Computed values

When Ag2HgSiOTe3 (Cm) is calculated with MACE-MPA-0+D3(BJ) (machine-learned potential), the formation enthalpy is -0.3 eV atom⁻¹.
When Ta2MoAl7Co (Cm) is calculated with AM05 (remark: doubtful: it includes the strain energy of another functional's geometry), the formation enthalpy is -0.2 eV atom⁻¹.
We ran PET-OMat-S (machine-learned potential) on CuAl (Pm-3m) (remark: without LO-TO splitting) and found that its highest-frequency Γ mode without LO–TO splitting is 247 cm-1.
We ran MN15-L on Fe7Sn (I4/mmm) and found that its calculated electronic band gap is 0.0 eV.
We ran PET-OMat-S (machine-learned potential) on ZrMoN2 (P-6) and found that its bulk modulus B is 262 GPa.
When Co2O (P-31m) is calculated with MS0 (remark: doubtful: it includes the strain energy of another functional's geometry), the formation enthalpy is -0.5 eV atom⁻¹.
We ran HSE06 on ordered Sr0.5Ca0.5Sc2O4 (Amm2) and found that its calculated direct band gap is 4.599 eV.
We ran r2SCAN on Hg3S2Se (P63mc) (remark: doubtful) and found that its ⟨dNN⟩ is 2.590 Å, its c-axis lattice parameter is 20.91 Å and its average of the 4 shortest interatomic distances from the Hg site is 2.610 Å.
We ran r2SCAN on ZnCdNbN3 (Cm) and found that its cell volume per atom is 14 A^3/atom.
We ran LAK on Hf2GeSi2 (P4/mbm) (remark: doubtful: it includes the strain energy of another functional's geometry) and found that its formation enthalpy is -0.3 eV atom⁻¹.
When ordered Sn0.5625Si0.4375 (P3m1) (at 4 GPa) is calculated with PBEsol, the near-Fermi-level density of states (DOS, window half-width ≈ 0.4 eV) is 0.176 states/eV per atom.
We ran PET-MAD-S 1.6 (machine-learned potential) on In5AlN6 (Pm) and found that its cell volume per atom is 15 A^3/atom.